DFT results

Calculations on a (100) surface slab of MgPt2In (t_film ≈ 8 Å, surface ∥ parent {110}_tet, Al replacing the outermost In) with vdW-DF2 yield a DOS near EF (about ±0.2 eV) of 0.401 states/eV per atom.

Calculations on the (10-11) rhombohedral Hf3N2 surface (space group R-3c) (slab thickness = 4.6 Å) with GGA-PBEsol yield a DOS near EF (about ±0.2 eV) of 0.547 states/eV per atom.